Simulation summary

crystal	space group	functional	result	expt.
orthorhombic Ge1 Ni2 Si1	Pmc21	PET-OMat-S (machine-learned potential)	polycrystalline shear modulus in the Voigt-Reuss-Hill approximation 56.87 GPa; polycrystalline Young's modulus (Hill) 151.2 GPa	-
orthorhombic Ge2 Hf3 O16 Si2 Sn1	Pmm2	MACE-MPA-0 (machine-learned potential)	polycrystalline shear modulus in the Voigt-Reuss-Hill approximation 112.3 GPa; polycrystalline Young's modulus (Hill) 286.5 GPa; maximum phonon frequency at Γ (simulation cell) 808.7 cm-1; excess enthalpy over a mechanical mixture of Immm Sn2SiGeO8 and Immm Hf2SiGeO8 1.194 meV per atom; Poisson's ratio from the Hill-averaged bulk and shear moduli 0.276; longitudinal acoustic velocity (polycrystalline average) 7.092 km s⁻¹	-
triclinic Mg5 Se6 Te2 Zn3	P1	PET-OMat-S+D3(BJ) (machine-learned potential)	polycrystalline shear modulus in the Voigt-Reuss-Hill approximation 16.37 GPa; polycrystalline Young's modulus (Hill) 44.19 GPa; maximum phonon frequency at Γ (simulation cell) 312.3 cm-1; excess enthalpy over a mechanical mixture of Cm Zn4Se3Te and Cm Mg4Se3Te 0.588 meV per atom; Poisson's ratio from the Hill-averaged bulk and shear moduli 0.350; longitudinal acoustic velocity (polycrystalline average) 4.131 km s⁻¹	-
monoclinic Ge1 Mo2 Si5 W1	Cm	PET-OMAD-S (machine-learned potential)	polycrystalline shear modulus in the Voigt-Reuss-Hill approximation 155.9 GPa; polycrystalline Young's modulus (Hill) 371.6 GPa; maximum phonon frequency at Γ (simulation cell) 416.2 cm-1; excess enthalpy over a mechanical mixture of Cm W3GeSi5 and Cm Mo3GeSi5 -4.779 meV per atom	-
hexagonal C2 Hf1 Nb1	P-6m2	PET-MAD-S 1.6 (machine-learned potential)	polycrystalline shear modulus in the Voigt-Reuss-Hill approximation 127.5 GPa; polycrystalline Young's modulus (Hill) 322.4 GPa; single-crystal elastic constant C11 420.1 GPa; single-crystal elastic constant C12 124.3 GPa; single-crystal elastic constant C13 161.0 GPa; single-crystal elastic constant C33 324.0 GPa	-
TiNiSi4	R-3m	PET-OMat-S (machine-learned potential)	polycrystalline shear modulus in the Voigt-Reuss-Hill approximation 63.91 GPa; polycrystalline Young's modulus (Hill) 163.1 GPa; single-crystal elastic constant C11 188.5 GPa; single-crystal elastic constant C12 94.86 GPa; single-crystal elastic constant C13 72.71 GPa; single-crystal elastic constant C33 235.9 GPa	-
monoclinic O8 Si1 Ti1 Zr2	C2/m	rigid-ion Morse (force field)	polycrystalline shear modulus in the Voigt-Reuss-Hill approximation 121.2 GPa; polycrystalline Young's modulus (Hill) 315.6 GPa; maximum phonon frequency at Γ (simulation cell) 946.4 cm-1; Poisson's ratio from the Hill-averaged bulk and shear moduli 0.302; longitudinal acoustic velocity (polycrystalline average) 9.398 km s⁻¹; transverse elastic wave velocity in the polycrystal 5.005 km s⁻¹	-
Mo3WSi8	Immm	PET-OMAD-S (machine-learned potential)	polycrystalline shear modulus in the Voigt-Reuss-Hill approximation 161.4 GPa; polycrystalline Young's modulus (Hill) 383.6 GPa; Poisson's ratio from the Hill-averaged bulk and shear moduli 0.188; longitudinal acoustic velocity (polycrystalline average) 7.616 km s⁻¹; transverse elastic wave velocity in the polycrystal 4.720 km s⁻¹; elastic-constant Debye temperature TD 654.0 K	-
monoclinic C1 N2 Nb2 Ta4	C2	PET-OMat-S (machine-learned potential)	polycrystalline shear modulus in the Voigt-Reuss-Hill approximation 106.3 GPa; polycrystalline Young's modulus (Hill) 280.4 GPa; maximum phonon frequency at Γ (simulation cell) 670.2 cm-1; excess enthalpy over a mechanical mixture of P-31m Ta6CN2 and P-31m Nb6CN2 1.059 meV per atom; Poisson's ratio from the Hill-averaged bulk and shear moduli 0.319; longitudinal acoustic velocity (polycrystalline average) 5.603 km s⁻¹	-
monoclinic As1 Nb2 P1	Cm	PET-MAD-S 1.6 (machine-learned potential)	polycrystalline shear modulus in the Voigt-Reuss-Hill approximation 94.93 GPa; polycrystalline Young's modulus (Hill) 238.4 GPa; Poisson's ratio from the Hill-averaged bulk and shear moduli 0.256	-
TiAlN2	P3m1	PET-OMat-S (machine-learned potential)	polycrystalline shear modulus in the Voigt-Reuss-Hill approximation 97.47 GPa; polycrystalline Young's modulus (Hill) 249.8 GPa; single-crystal elastic constant C11 344.0 GPa; single-crystal elastic constant C12 115.5 GPa; single-crystal elastic constant C13 114.8 GPa; single-crystal elastic constant C33 337.4 GPa	Ti0.5Al0.5N (alloy): Young's modulus 450 GPa (film, sputtered coating, approximate value, residual stress -1.5 GPa)
monoclinic Al5 Co1 Ni1	Cm	MACE-MPA-0 (machine-learned potential)	polycrystalline shear modulus in the Voigt-Reuss-Hill approximation 30.94 GPa; polycrystalline Young's modulus (Hill) 85.11 GPa; Poisson's ratio from the Hill-averaged bulk and shear moduli 0.375; longitudinal acoustic velocity (polycrystalline average) 5.982 km s⁻¹; transverse elastic wave velocity in the polycrystal 2.672 km s⁻¹; elastic-constant Debye temperature TD 374.0 K	-